DFT results

Crystal, Case, Theory, Remark, Result
HF2⁻ attack on a SiF3-OSiH3 cluster representing SiO2 with Si–O bond rupture in aqueous medium, "2 additional explicit H₂O, etchant at 1 mol L⁻¹, associative reaction path", LC-ωPBE-D3(BJ)/SMD//B3LYP-D4, this method missed its lab check, "G_rel of the reactant complex (RC) at 25 °C, with the infinitely separated reactants set to zero 27.2 kJ/mol; relative free energy ΔG of the adduct IM1 at 25 °C (separated reactants taken as zero) -15.1 kJ/mol; free energy of the Si–F bond-forming/H-transfer transition state TS2 at 25 °C relative to the reactants at infinite separation 2.5 kJ/mol; second-intermediate free energy referenced to the free reactants (adduct, 25 °C) -7.0 kJ/mol; ΔG(TS3, 2 H transfers) vs. separated reactants at 25 °C -3.5 kJ/mol; ΔG(separated reactants → adduct IM3) at 25 °C -36.2 kJ/mol"
"Si-H oxidation at an edge Si(OH)-H site of an H-terminated Si₁₀ cluster model of Si(100), by aqueous H2O2/HCl", "+3 explicit H2O, [preassociated etchant] = 1 M, stepwise oxidation", ωB97M-V/SMD//B3LYP-D4, this method missed its lab check, "G_rel of the reactant complex (RC) at 25 °C, with the infinitely separated reactants set to zero 22.1 kJ/mol; Gibbs free energy of the first transition state (Si-O bond formation and H transfer) relative to the separated reactants at 25 °C 42.2 kJ/mol; relative free energy ΔG of the adduct IM1 at 25 °C (separated reactants taken as zero) 33.4 kJ/mol; second-intermediate free energy referenced to the free reactants (adduct, 25 °C) 42.3 kJ/mol; Gibbs energy of the third transition state relative to the separated reactants (H-O forms, Si-H breaks, O-O breaks and 2 H transfers, 25 °C) 110.9 kJ/mol; relative Gibbs energy of the post-reaction complex (25 °C, separated reactants as zero) -430.4 kJ/mol"
cleavage of the Si–Si bond in the Si cluster model SiF3-SiH(SiH3)2 by HF in water, "3 additional explicit H₂O, etchant at 1 mol L⁻¹, associative reaction path", ωB97M-V/SMD//B3LYP-D4, this method missed its lab check, "G_rel of the reactant complex (RC) at 25 °C, with the infinitely separated reactants set to zero 20.7 kJ/mol; Gibbs free energy of the first transition state (Si-F bond formation and H transfer) relative to the separated reactants at 25 °C 29.3 kJ/mol; relative free energy ΔG of the adduct IM1 at 25 °C (separated reactants taken as zero) 0.8 kJ/mol; free energy of the Si–Si cleavage transition state TS2 at 25 °C relative to the reactants at infinite separation 83.5 kJ/mol; G(INT2) − G(separated reactants) at 25 °C (bond broken, new group on the center) 75.5 kJ/mol; relative Gibbs energy of the post-reaction complex (25 °C, separated reactants as zero) -88.8 kJ/mol"
the aqueous oxidation of the Si-H bond of SiH3-H by peracetic acid with HF, "3 further explicit waters, etchant at 1 mol/L, its parts already together, one-step oxidation", LC-ωPBE-D3(BJ)/SMD//B3LYP-D4, this method missed its lab check, "G_rel of the reactant complex (RC) at 25 °C, with the infinitely separated reactants set to zero 20.8 kJ/mol; Gibbs free energy of activation relative to the separated reactants at 25 °C (Si–O and H–O forming, Si–H and O–O breaking, 4 H transferred) 154.0 kJ/mol; relative Gibbs energy of the post-reaction complex (25 °C, separated reactants as zero) -406.1 kJ/mol"
the aqueous cleavage of the Si-N bond of Si(OH)3-NHSiH3 (a cluster model of silicon nitride) by acid hydrolysis with H3O⁺, "1 further explicit water, etchant at 1 mol/L, associative path", PBE0-D3(BJ)/SMD//B3LYP-D4, "this method missed its lab check; with so few waters the separated reactants lie too high, so the etchant seems too reactive", "G_rel of the reactant complex (RC) at 25 °C, with the infinitely separated reactants set to zero 5.7 kJ/mol; free energy of the Si–O bond-forming transition state TS1 relative to the isolated reactants at 25 °C 21.0 kJ/mol; Gibbs free energy change for forming the intermediate adduct from the separated reactants at 25 °C 14.0 kJ/mol; Gibbs energy of the Si–N cleavage/H-transfer transition state TS2 at 25 °C relative to the reactants at infinite separation 25.0 kJ/mol; relative Gibbs energy of the post-reaction complex (25 °C, separated reactants as zero) -50.5 kJ/mol"
the aqueous cleavage of the In-N bond of In(NH2)2(NH3)-NHIn(NH2)2(NH3) (a cluster model of InN) by acid hydrolysis with H3O⁺, "3 further explicit waters, etchant at 1 mol/L, hydrolysis", ωB97M-V/SMD//B3LYP-D4, "this method missed its lab check; includes the metal's uptake of water; the metal may hold too few waters; forms with a further bridge, which can be much lower, were left out", "G_rel of the reactant complex (RC) at 25 °C, with the infinitely separated reactants set to zero -347.2 kJ/mol; Gibbs energy of the activated complex for indium–nitrogen bond rupture minus that of the isolated reactants at 25 °C -269.3 kJ/mol; relative Gibbs energy of the post-reaction complex (25 °C, separated reactants as zero) -304.0 kJ/mol"
the aqueous oxidation of the Ge-H bond of Ge(GeH3)3-H (a cluster model of germanium) by H2O2 with HCl, "3 further explicit waters, etchant at 1 mol/L, its parts already together, one-step oxidation", PBE0-D3(BJ)/SMD//B3LYP-D4, this method missed its lab check, "G_rel of the reactant complex (RC) at 25 °C, with the infinitely separated reactants set to zero 28.3 kJ/mol; Gibbs energy of activation Δ‡G at 25 °C referenced to the separated reactants (Ge–O and H–O bond making, Ge–H and O–O bond breaking) 102.5 kJ/mol; relative Gibbs energy of the post-reaction complex (25 °C, separated reactants as zero) -352.8 kJ/mol"
the aqueous cleavage of the Si-Ge bond of Si(OH)3-Ge(SiH3)3 (a cluster model of SiGe) by HF, "3 further explicit waters, etchant at 1 mol/L, associative path", LC-ωPBE-D3(BJ)/SMD//B3LYP-D4, this method missed its lab check, "G_rel of the reactant complex (RC) at 25 °C, with the infinitely separated reactants set to zero 20.8 kJ/mol; free energy of the Si–F bond-forming transition state TS1 relative to the isolated reactants at 25 °C 57.6 kJ/mol; relative free energy ΔG of the adduct IM1 at 25 °C (separated reactants taken as zero) 43.6 kJ/mol; Gibbs energy of the Si–Ge cleavage transition state (TS2) at 25 °C measured from the reactants at infinite separation 57.9 kJ/mol; G(INT2) − G(separated reactants) at 25 °C (bond broken, new group on the center) 36.4 kJ/mol; relative Gibbs energy of the third transition state (hydrogen transfer, 25 °C, separated reactants = 0) 32.4 kJ/mol"